First-principles data

crystal	space group	system	method	result
C2N4O4Se3	C2/c	-	HSE06+D3(BJ)	theoretical smallest direct gap 1.883 eV; hole mass (harmonic mean over directions) 3.488 m_e
C7H10O5	P1	at 4 GPa	HSE06+D3(BJ)	theoretical smallest direct gap 6.598 eV
PbBiSe2F	P4/nmm, #129	same cell size and shape as BaBiSe2F	MS2	theoretical smallest direct gap 0.894 eV
CaSiOSe2	P212121, #19	-	vdW-DF-cx	theoretical smallest direct gap 3.515 eV